First-principles data

Formula	Symmetry	Method	Result
Sc3Ni2Ru	#123	DFT-r2SCAN	Re(ε) at 633 nm -1.9; ε2 at 633 nm 11
RbK(N3)2	#97	DFT-r2SCAN	me* in the ab plane 0.95 m0; electron effective mass me* along the c direction 2.7 m0